At the r2SCAN level, O at the asymmetric 61.9° grain boundary (1 -5 5)/(-7 -1 1) (Σ17) in bcc Mo (lowest arrangement found, 2.82 solute atoms per nm²) (remark: the solute changed the boundary's structure; a lower structure may exist) shows a minimum O-Mo distance of 2.00 angstrom, an average Bader charge of the O solute atoms of -1.20 e and an average volume of the Voronoi polyhedra around the O solute atoms of 11.8 Å³.